1. substitutional nitrogen (N_O) with additional hydrogen near the a-Al2O3/a-InGaZn4O7 heterointerface, depth in a-Al2O3 = 0.3 Å, relative to interface 1: TASK (remark: one site in one model; a metastable level in HSE06; the glass itself may hold the carrier; the same calculation in HSE06 missed its lab check) E_t − E_v (+1/0), a-InGaZn4O7 0.17 eV